When Zr on Hf's site next to a vacancy of O in monoclinic HfO2 [P21/c] (on the O site with 3 Hf neighbours at a mean 2.08 Å, net spin 1 μB at charge +1 and 0 μB at charge 0, in a metastable form at charge 0) is calculated with HISS (remark: such values missed their lab check), the Franck–Condon shift dFC in charge state +1, from the geometry of charge state 0 is 1.10 eV, the Huang-Rhys parameter for charge state +1, from the relaxed geometry of charge state 0 is 34, the effective vibrational quantum ħΩ at charge +1 along the generalized coordinate Q between charge states +1 and 0 is 27 meV, the Franck–Condon shift dFC in charge state 0, from the geometry of charge state +1 is 1.03 eV, the Huang-Rhys parameter for charge state 0, from the relaxed geometry of charge state +1 is 32 and the effective vibrational quantum ħΩ at charge 0 along the generalized coordinate Q between charge states +1 and 0 is 26 meV.